DFT results

compound, symmetry, system, functional, remark, result
gaseous HfCl3Br, -, name: bromotrichlorohafnium, binary-encounter-Bethe (BEB) theory on Hartree-Fock orbitals with an ωB97M-V threshold, not checked against measurements; Hartree-Fock's electronic state may differ from DFT's, σ_max (total electron-impact ionization) 16.0 Å²; electron ionization (EI) cross-section peak energy 70 eV
a 4-atom W cluster on bare TiC(100), -, "lowest form found, unreacted with the surface", DFT-PBEsol, the same calculation in r2SCAN+rVV10 missed its lab check, island binding energy per atom with respect to well-separated adatoms (> 0 if bound) 1.25 eV; per-atom energy with the bulk metal as zero 1.98 eV; Eb = (E_slab + n E_atom − E_cluster/slab)/n 7.16 eV; energy to split into supported clusters of 2 and 2 atoms 4.14 eV
α-cristobalite SiO2(101) with 4.9 single silanols per nm², -, "C atom (in C10H26HfN3; bonded to 3 H and C; one of 5 alike) of the adsorbed product of the step O-Hf(NEt2)3* → O-Hf(NHEt)(NEt2)2* + CH2=CH2 (earlier: Hf(NEt2)4 binds at O-H and loses NEt2 as HNEt2), coverage 0.61 per nm²", r²SCAN ΔSCF on r²SCAN+rVV10 geometries, "its lab check passed, but had no case like this; the product may have lower forms", "C 1s core ionization energy (relative to the vacuum level of the surface with no adsorbate, calibrated using one experimental peak) 289.91 eV"
a-InGaZnO₄ (cooling rate 3 K/ps), -, "O atom (neighbours Ga at 1.86 Å (which has 5 O), Zn at 1.88 Å (5 O), In at 2.10 Å (6 O), Zn at 2.15 Å (5 O)), quenched structure 3, no defects, broadening of 1 eV, energy axis shifted so the ZnO peak matches experiment", LAK with a full core hole on r²SCAN geometries, not checked against measurements; a learned potential made the glass, O K-edge XAS peak cross-section (1st of 3 peaks) 0.85 Mb; O K-edge XAS intensity at the top of peak 2 of 3 (as a cross section) 0.78 Mb; O K-edge NEXAFS cross section at the 3rd of 3 maxima 0.94 Mb
gas-phase ion-pair formation e⁻ + Ge(allyl)Me3 → GeMe3⁺ + allyl⁻ + e⁻, -, -, PBE0-D3(BJ)//ωB97X-D3(BJ), not checked against measurements, thermochemical onset at 0 K 8.52 eV
"Sn-doped InAs (F-43m, 5.6×10²⁰ cm⁻³, 3.12% of In sites substituted)", -, "periodically arranged neutral impurities, cell dimensions from r2SCAN+rVV10 for the undoped crystal, no spin-orbit interaction", DFT-r2SCAN, not checked against measurements, "EF relative to the CB edge (undoped host, rigid bands, equal number of added electrons) 1.313 eV; density of states at EF with the host bands unperturbed and EF shifted to give the same electron concentration 3.1e+21 per eV per cm³"
c-Si, -, "substitutional B atom paired with a substitutional Pt atom, charge 0, spin 1/2, about C3v symmetry, nucleus: Si with 4 Si at 2.35 to 2.38 Å, 7.83 Å from the atom with the most spin, mean of 3 alike", DFT-HSE06, -, spin-up minus spin-down electron count in the atom's Voronoi cell 0.009 electrons; s-orbital spin population in the atom's PAW sphere 0.001 electrons; local p-channel spin population (PAW-sphere projection) 0.004 electrons
decomposition step of surface-bound cyclic C(CH₂CH₃)CH₂CH₂CH₂CHCH to cyclic C(CH₂CH₃)CH₂CH₂CHCHCH plus adsorbed H on Ru(101̄1), -, -, optB88-vdW//rev-vdW-DF2, the same calculation in rev-vdW-DF2 missed its lab check, activation barrier relative to the adsorbed reactant 0.14 eV
W(110) (clean surface), -, "reaction Ru(EtCp)2 → Ru(EtCp)* + EtCp* (Ru(EtCp)2 = bis(ethylcyclopentadienyl)ruthenium) at a full inhibitor layer of acetic acid (bound by AcOH → C2H3O2* + ½ H2; 7.4 per nm²), less one molecule per cell,, 1.48 nm² of surface per supercell", optB88-vdW//r²SCAN+rVV10, "not checked against measurements; from a constrained structure, not a true saddle; the inhibitors move aside, over an unknown barrier", "apparent barrier (transition state vs. separated reactants) 9.00 eV; ΔE‡ (from the adsorbed state) 9.54 eV; TS energy on the inhibited surface relative to that on the uninhibited surface, each at its best site 11.76 eV"
binding of Cl⁻ to [GaCl(H₂O)₅]²⁺ in aqueous solution to form [GaCl₂(H₂O)₄]⁺ and H₂O, -, -, LC-ωPBE-D3(BJ)/SMD//B3LYP-D4 with no outer waters, the same calculation in ωB97M-V/SMD missed its lab check; the method's mean absolute error on like measurements is 8.8 log units, log10 K_assoc at T = 25 °C 11.9
"amorphous multicomponent oxide with In, Ga and Zn cations in a mole ratio of 1:1:4", -, "O atom (bonded to 1 In and 3 Zn; 2.54 Å from the defect) at interstitial H (charge -1; as H on metal; nearest metals Zn at 1.7 Å, In at 2.0 Å, Zn at 2.4 Å, Zn at 3.1 Å and Ga at 3.3 Å)", DFT-r2SCAN, such values missed their lab check; a learned potential made the glass; usually not the lowest form at this charge, ¹⁷O quadrupole coupling C_Q (eQV_zz/h) 2.44 MHz; η (EFG) 0.69
AlN(101̄0) (clean surface), -, "N atom (in C4H13N2Si; bonded to 2 C and Si, and to Al of the surface) of reacted SiH(NMe2)3 (split into C4H13N2Si (on Al and N) and C2H6N (on Al)), θ = 1.08 nm⁻²", r²SCAN on r²SCAN+rVV10 geometries, other products may be lower, atoms-in-molecules (AIM) charge on N in the ground state -1.53 e; Bader charge of N with the core hole (hole charge included) -1.35 e; Bader electron gain ΔN of the adsorbate in response to core ionization (overestimates the transferred charge) 0.17
gaseous RhF2(OH), -, name: difluoro(hydroxo)rhodium, binary-encounter-Bethe (BEB) theory on Hartree-Fock orbitals with an ωB97M-V threshold, not checked against measurements; Hartree-Fock's electronic state may differ from DFT's, 100 eV total electron ionisation (EI) cross-section 7.67 Å²; 200 eV total electron ionisation (EI) cross-section 7.02 Å²; 500 eV total electron ionisation (EI) cross-section 4.63 Å²; 1000 eV total electron ionisation (EI) cross-section 2.95 Å²
bare MgO(100), -, "C atom (bonded to 3 H and C) of intact adsorbed EtOH, coverage 0.71 per nm²", r²SCAN ΔSCF on r²SCAN+rVV10 geometries, -, "C 1s core ionization energy (relative to the vacuum level of the surface with no adsorbate, calibrated using one experimental peak) 289.95 eV"
surface reaction IrCl(CO)₂* → Ir(CO)₂* + Cl* on the Si-terminated IrSi(011) surface (axes b < a < c), -, -, r²SCAN+rVV10//rev-vdW-DF2, the same calculation in rev-vdW-DF2 missed its lab check, activation barrier relative to the adsorbed reactant 0.69 eV
the aqueous cleavage of the Si-N bond of Si(OSi(OH)3)(OH)2-NHSiH3 (a cluster model of nitride with silica on it) by HF with H3O⁺, -, "3 further explicit waters, etchant at 1 mol/L, its parts already together, associative path", r²SCAN-D4/SMD//B3LYP-D4, this method missed its lab check, "Gibbs free energy of the reactant complex relative to the separated reactants at 25 °C 10.9 kJ mol⁻¹; ΔG_TS1 relative to the sum of the isolated reactants (Si–F bond making, T = 25 °C) 22.8 kJ mol⁻¹; ΔG(separated reactants → intermediate adduct) at 25 °C -21.4 kJ mol⁻¹; ΔG(isolated reactants → transition state 2) for cleavage of the Si–N bond at 25 °C -6.1 kJ mol⁻¹; Gibbs energy ΔG of the post-reactive complex relative to the reactants at infinite separation (25 °C) -73.5 kJ mol⁻¹"
"amorphous multicomponent oxide with In, Ga and Zn cations in a mole ratio of 5:1:6", -, "O atom (bonded to 1 In and 3 Zn; 3.83 Å from the defect) at interstitial H (charge +1; as a hydroxyl; nearest metals Zn at 2.6 Å, In at 2.7 Å, In at 2.7 Å, In at 2.9 Å and Zn at 2.9 Å)", DFT-r2SCAN, such values missed their lab check; a learned potential made the glass, ¹⁷O quadrupole coupling C_Q (eQV_zz/h) 3.71 MHz; η (EFG) 0.59
reaction CpH* → (Cp)* + H* on Mo/N-terminated β-Mo2N(001), -, -, rev-vdW-DF2, this method missed its lab check, "activation barrier relative to the adsorbed reactant 1.14 eV; Ea,app (from the gas-phase reactant) -1.58 eV"
"amorphous Si₃₆N₂₂C₂₈H₅₄ (SiCN:H, [H] = 39 at.%)", -, "reaction Si-CH3 + CH3OH → Si-OCH3 + CH4 of one molecule with one Si-CH3 bond, averaged over 3 representative bonds", rev-vdW-DF2 on r²SCAN+rVV10 geometries, the same calculation in r2SCAN+rVV10 missed its lab check on reaction energies; the glass is a bond-switching model, "energy change on reaction (starting from the free gas and the empty glass, by-product lost to the gas phase, negative if energetically favoured) -1.27 eV"
Pd₂Be, #139, -, RPBE + Boltzmann transport, the same calculation in r2SCAN missed its lab check, electron-phonon resistivity at 373 K along [100] 4.27 uOhm cm; electron-phonon resistivity at 373 K along [001] 6.99 uOhm cm; orientationally averaged phonon-limited resistivity at 373 K 4.91 uOhm cm
amorphous Ga2O3, -, "Ga atom (bonded to 4 O at 1.86 to 1.91 Å), defect-free, quenched sample 2", HSE06 on r²SCAN geometries, such values missed their lab check; a learned potential made the glass, ⁷¹Ga C_Q 8.3 MHz
[AuCl(H₂O)] + Cl⁻ = [AuCl₂]⁻ + H₂O in water, -, -, r²SCAN-D4/SMD//B3LYP-D4 with 12 explicit outer waters, the same calculation in ωB97M-V/SMD missed its lab check; the method's mean absolute error on like measurements is 1.9 log units, log10 K_assoc at T = 25 °C 5.3
H₂O₂ over Ir(111) partly covered by a (2×2) O adlayer of one-quarter monolayer in fcc threefold hollows, -, "intact molecule, surface coverage 0.98 nm^-2", vdW-DF2, "not checked against measurements; at best metastable, as a reacted form is lower in r2SCAN+rVV10", "electronic adsorption energy ΔE_ads, exothermic negative -0.59 eV"
OH-terminated amorphous HfO₂ (6.7 OH nm⁻²), -, "reaction O-H* + Hf(NMe2)4 → O-Hf(NMe2)3* + HNMe2 (Hf(NMe2)4 = tetrakis(dimethylamido)hafnium) at a full inhibitor layer of hexanethiol (bound by HexSH + OH* → C6H13S* + H2O; 4.2 per nm²), 1.19 nm² of surface per supercell", r²SCAN+rVV10, not checked against measurements; a higher saddle may lie on the way; one patch of a glass that a learned potential made; the top may be a constrained point on the way into the layer, "apparent barrier (transition state vs. separated reactants) 1.98 eV; TS energy on the inhibited surface relative to that on the uninhibited surface, each at its best site 4.04 eV"